{"compound": "Co5Pt4Ti", "space_group": "P4/mmm", "method": "r²SCAN", "magnetic moment [μB per atom]": 0.99}
{"compound": "Co3Si", "space_group": "Pm-3m", "system": "spins alternating (111) planes", "method": "optB86b-vdW", "magnetic moment [μB per atom]": 0.00}
{"compound": "Co4Al3", "space_group": "I4/mmm", "method": "HLE17", "magnetic moment [μB per atom]": 0.70}
{"compound": "AsMnRu2", "space_group": "P4/mmm", "system": "spins parallel", "method": "LDA", "magnetic moment [μB per atom]": 0.90}